- As on Ga's site near the interface of Al2O3 on As-terminated In0.5Ga0.5As(001), 2.2 Å into the In0.5Ga0.5As from interface 2, the lower As-terminated (001) face of In0.5Ga0.5As against Al2O3, at a site bonded to 4 As: HSE06 (remark: one site in one model; includes a wider rearrangement of the stack; this method missed its lab check; includes rebonding) vertical level above valence band of In0.5Ga0.5As (charge +2 to +1) 0.66 eV, relaxation energy after the vertical transition (charge +2 to +1) 0.46 eV, vertical level above valence band of In0.5Ga0.5As (charge +1 to +2) -0.21 eV, relaxation energy after the vertical transition (charge +1 to +2) 0.40 eV, mass-weighted displacement ΔQ between the charge states (+2/+1) 17.2 amu^½ Å